Q: What does r2SCAN with spin–orbit coupling give for valence-band holes in Ba3V2Se8 in R-3m (remark: The undoped crystal's own electrons and holes change the coefficient by 10 μV/K or more up to 10¹⁸ per cm³ at 900 K, and the second set's often at heavier doping and lower temperature too. Those values hang on the gap, and on giving electrons and holes the same relaxation time. r2SCAN usually makes a gap too narrow. HSE06 gives these bands a gap of 1.50 eV)?
A: The maximum S²σ/τ at room temperature is 8.1 ×10¹⁰ W/(m K² s).

Q: What does r2SCAN with spin–orbit coupling give for valence-band holes in BaCuBi in P63/mmc (remark: The undoped crystal's own electrons and holes change the coefficient by 10 μV/K or more up to 10²⁰ per cm³ at 300 K, up to 10²⁰ at 600 K and up to 10²⁰ at 900 K, and the second set's often at heavier doping and lower temperature too. Those values, of which some even have their sign reversed, hang on the overlap, and on giving electrons and holes the same relaxation time. r2SCAN can close a real gap)?
A: The maximum S²σ/τ at 900 K is 11 ×10¹⁰ W/(m K² s).

Task: estimate the r2SCAN with spin–orbit coupling result for holes in BiTeSe3 in P21/m (remark: The undoped crystal's own electrons and holes change the coefficient by 10 μV/K or more up to 10²¹ per cm³ at 300 K, up to 10²¹ at 600 K and up to 10²¹ at 900 K, and the second set's often at heavier doping and lower temperature too. Those values, of which some even have their sign reversed, hang on the overlap, and on giving electrons and holes the same relaxation time. r2SCAN can close a real gap. HSE06 gives these bands no gap).
Answer: maximum S²σ/τ at room temperature 0.23 ×10¹⁰ W/(m K² s)

Q: What does HSE06 with spin–orbit coupling give for holes in Ba2YGaS5 in P-1?
A: The maximum S²σ/τ at 900 K is 18 ×10¹⁰ W/(m K² s).

Q: What does r2SCAN with spin–orbit coupling give for negative charge carriers (e⁻) in Ba8Bi4H2O in I4/mmm (remark: The undoped crystal's own electrons and holes change the coefficient by 10 μV/K or more up to 10¹⁸ per cm³ at 600 K and up to 10¹⁹ at 900 K, and the second set's often at heavier doping and lower temperature too. Those values, of which some even have their sign reversed, hang on the gap, and on giving electrons and holes the same relaxation time. r2SCAN usually makes a gap too narrow)?
A: The maximum PF/τ at room temperature with a Seebeck coefficient of at least 100 μV/K in magnitude is 3.4 ×10¹⁰ W/(m K² s) and the maximum PF/τ at 600 K with a Seebeck coefficient of at least 100 μV/K in magnitude is 14 ×10¹⁰ W/(m K² s).

Task: estimate the HSE06 with spin–orbit coupling result for valence-band holes in Ca4Nb2O9 in P21/c (remark: The holes are so heavy that they may hop rather than move in bands, which the calculation assumes).
Answer: maximum S²σ/τ at room temperature 6.6 ×10¹⁰ W/(m K² s), maximum S²σ/τ at 600 K 7.0 ×10¹⁰ W/(m K² s) and maximum S²σ/τ at 900 K 6.9 ×10¹⁰ W/(m K² s)

Task: estimate the HSE06 with spin–orbit coupling result for valence-band holes in Cd2OS in I-42d.
Answer: maximum PF/τ at room temperature with a Seebeck coefficient of at least 100 μV/K in magnitude 7.6 ×10¹⁰ W/(m K² s)

Q: What does r2SCAN with spin–orbit coupling give for negative charge carriers (e⁻) in MoNiP8 in P-31c (remark: The undoped crystal's own electrons and holes change the coefficient by 10 μV/K or more up to 10²⁰ per cm³ at 300 K, up to 10²¹ at 600 K and up to 10²¹ at 900 K, and the second set's often at heavier doping and lower temperature too. Those values, of which some even have their sign reversed, hang on the overlap, and on giving electrons and holes the same relaxation time. r2SCAN can close a real gap)?
A: The maximum S²σ/τ at room temperature is 6.7 ×10¹⁰ W/(m K² s), the maximum S²σ/τ at 600 K is 11 ×10¹⁰ W/(m K² s) and the maximum S²σ/τ at 900 K is 7.2 ×10¹⁰ W/(m K² s).

Task: estimate the HSE06 with spin–orbit coupling result for valence-band holes in W3MoSe4S4 in P3m1.
Answer: maximum S²σ/τ at room temperature 2.6 ×10¹⁰ W/(m K² s), maximum S²σ/τ at 600 K 8.2 ×10¹⁰ W/(m K² s) and maximum S²σ/τ at 900 K 18 ×10¹⁰ W/(m K² s)

Q: What does r2SCAN with spin–orbit coupling give for valence-band holes in Ba2Zn2Sb2O in P63/mmc (remark: The undoped crystal's own electrons and holes change the coefficient by 10 μV/K or more up to 10¹⁹ per cm³ at 900 K, and the second set's often at heavier doping and lower temperature too. Those values hang on the gap, and on giving electrons and holes the same relaxation time. r2SCAN usually makes a gap too narrow. HSE06 gives these bands a gap of 0.85 eV)?
A: The maximum PF/τ at room temperature with a Seebeck coefficient of at least 100 μV/K in magnitude is 1.8 ×10¹⁰ W/(m K² s).

Q: What does r2SCAN with spin–orbit coupling give for negative charge carriers (e⁻) in CaB2S3O13 in P21/m?
A: The maximum S²σ/τ at 900 K is 11 ×10¹⁰ W/(m K² s).

Task: estimate the HSE06 with spin–orbit coupling result for negative charge carriers (e⁻) in cinnabar-type HgTe.
Answer: maximum S²σ/τ at 900 K 68 ×10¹⁰ W/(m K² s)

Task: estimate the HSE06 with spin–orbit coupling result for negative charge carriers (e⁻) in CsLiMoO4 in F-43m.
Answer: maximum S²σ/τ at room temperature 18 ×10¹⁰ W/(m K² s), maximum S²σ/τ at 600 K 31 ×10¹⁰ W/(m K² s) and maximum S²σ/τ at 900 K 34 ×10¹⁰ W/(m K² s)

Task: estimate the HSE06 with spin–orbit coupling result for holes in Sr2MgGe2O7 in P-421m (remark: The holes are so heavy that they may hop rather than move in bands, which the calculation assumes).
Answer: maximum S²σ/τ at room temperature 16 ×10¹⁰ W/(m K² s), maximum S²σ/τ at 600 K 16 ×10¹⁰ W/(m K² s) and maximum S²σ/τ at 900 K 15 ×10¹⁰ W/(m K² s)

Task: estimate the HSE06 with spin–orbit coupling result for valence-band holes in CaMgGeO4 olivine.
Answer: maximum S²σ/τ at room temperature 13 ×10¹⁰ W/(m K² s), maximum S²σ/τ at 600 K 20 ×10¹⁰ W/(m K² s) and maximum S²σ/τ at 900 K 21 ×10¹⁰ W/(m K² s)

Task: estimate the r2SCAN with spin–orbit coupling result for negative charge carriers (e⁻) in Ba5Nb2O9(O2) in C2/c.
Answer: maximum S²σ/τ at room temperature 5.9 ×10¹⁰ W/(m K² s), maximum S²σ/τ at 600 K 12 ×10¹⁰ W/(m K² s) and maximum S²σ/τ at 900 K 15 ×10¹⁰ W/(m K² s)